Simulation summary

ScBr2I (C2/m), +2.4% biaxial strain in the (001) plane by TASK => calculated band gap 3.46 eV
tungsten disulphide, sheet, +1% equibiaxial in-plane strain by WC => energy relative to the unstrained cell 3.146 meV/atom, mean in-plane stress, positive in tension 1.715 N/m
C2H6IN (Pbca) by r2SCAN+D3(BJ) => electron effective mass 2.47 m_e
CaLa2CoBi (#74) by r²SCAN => calculated band gap 0.00 eV
CsLiTeSe (P3m1) by sX-LDA => calculated smallest direct gap 0.427 eV, hole mass (harmonic mean over directions) 1.017 m_e
W3C (Pnma) by DFT-LDA (remark: doubtful: it includes the strain energy of another functional's geometry) => formation energy 0.09 eV/atom
Al4P2AsSb (#156) by PET-OMat-S (machine-learned potential) => formation energy -0.41 eV/atom
MgZn3S3Te (#156) by GGA-PBEsol => hole mass (harmonic mean over directions) 0.290 m_e
GaAlPAs (#156) by GGA-PBEsol => volume 21.5 Å³/atom
Y4BiSb3 (#65), at 1 GPa by PET-OMat-S (machine-learned potential) => volume 29.8 Å³/atom
InGa4AlSb6 (#25) by HSE => density 5.314 g/cm³, mean distance to the nearest neighbour 2.679 Å, lattice constant a 4.392 Å, lattice constant b 4.395 Å, lattice constant c 18.64 Å, mean distance from the Sb site to its 4 nearest neighbours 2.691 Å
BaSn (P63/mmc) by r²SCAN => formation energy -0.59 eV/atom
Sc5PtAg4 (#123) by PET-OMat-S (machine-learned potential) => shear modulus (Hill average) 26.53 GPa, Young's modulus (Hill average) 72.07 GPa, elastic constant C11 105.4 GPa, elastic constant C12 77.22 GPa, elastic constant C13 75.38 GPa, elastic constant C33 97.20 GPa
YIr2In (#194) by GGA-PBEsol => volume 19.1 Å³/atom
HgZn7S6Se2 (P3m1) by r²SCAN => lattice constant a 3.894 Å, lattice constant c 25.67 Å, density 4.968 g/cm³, mean distance to the nearest neighbour 2.358 Å
Zr4Au4AlGa3 (P-43m) by PET-OMat-S (machine-learned potential) => volume 20.9 Å³/atom